DFT results

ZnHfN2 (R-3m), (11-20) surface, 5.0 Å film
functional: vdW-DF3-opt1
remark: doubtful: it includes the strain energy of another functional's geometry
surface energy γ: 1.73 J m-2

Pt, (111)-oriented slab, about 9 Å thick, with Ni for the outermost Pt
functional: HSE06
computed band gap: 0.00 eV

Mg2CdHgSe4 (P3m1, trigonal), substitutional In on the Cd site, 1 in 4
functional: r2SCAN+D3(BJ)
substitution energy E_sub: 0.88 eV

Ni5Al3 (Pbam, orthorhombic), (100) face, 12.4 Å film
functional: r2SCAN
computed band gap: 0.00 eV

NbAs2 (C2/m, monoclinic), substitutional Cr on the Nb site, 16.7% Cr
functional: r2SCAN+rVV10
computed highest occupied to lowest unoccupied eigenvalue gap: 0.000 eV

RbNiC2N2Br (I4/mmm, tetragonal)
functional: r2SCANh
computed largest energy gap near the Fermi level: 2.931 eV
computed highest occupied to lowest unoccupied eigenvalue gap: 2.931 eV
largest local spin magnetic moment μ_spin: 1.643 μ_B

CsSrBr3 (R3c, rhombohedral), (11-20) face, 12.5 Å film
functional: PBEsol
mean nearest-neighbour distance: 3.062 Å
slab thickness between the outermost nuclei: 11.04 Å
shortest interatomic distance d_min: 2.885 Å

AgCu2Al (Pm, monoclinic), substitutional Au on the Ag site (next to 2 Ag, 5 Al and 5 Cu), 12.5% Au
functional: r2SCAN
unit-cell parameter a: 4.502 Å
b-axis lattice constant: 2.816 Å
unit-cell parameter c: 8.946 Å
average distance from the dopant site to its 12 nearest neighbors: 2.727 Å
relative change in mean atomic volume: 0.021 %